Computed values

Q: What does DFT-PBE give for the (101) surface of Ni2B2O [I4/mmm] (no spin)?
A: The work function is 4.26 eV.

Task: estimate the r2SCAN+rVV10 result for a (110)-oriented delta-NiIn surface (spin polarization neglected).
Answer: work function 4.63 eV

Q: What does DFT-r2SCAN give for the (101) surface of Ti5CuSb2 [I4/mcm]?
A: The work function is 3.79 eV.

Task: estimate the r2SCAN+rVV10 result for a (110)-oriented WTc2As surface [Fm-3m].
Answer: work function 4.41 eV

Q: What does DFT-r2SCAN give for a (0001)-oriented CaCuAs surface [P-6m2]?
A: The work function is 1.61 eV.

Task: estimate the DFT-PBE result for a (100)-oriented BaIr2Al2 surface [P4/nmm].
Answer: work function 3.49 eV

Q: What does r2SCAN+rVV10 give for a (010)-oriented CaThSi3 surface [Cmcm]?
A: The work function is 2.26 eV.

Q: What does r2SCAN+rVV10 give for a (10-12)-oriented BaCuAu surface [P6_3/mmc]?
A: The work function is 2.78 eV.

Q: What does DFT-r2SCAN give for a (10-14)-oriented BaPt3 surface [R-3m]?
A: The work function is 3.89 eV.

Q: What does DFT-PBE give for a (001)-oriented BaIr2Ga2 surface [I4/mmm]?
A: The work function is 1.93 eV.

Task: estimate the DFT-r2SCAN result for the (001) surface of Hf3Ru2Au4 [I4/mmm].
Answer: work function 3.98 eV

Task: estimate the DFT-r2SCAN result for a (211)-oriented Nb3P4S3 surface [Im-3m].
Answer: work function 5.19 eV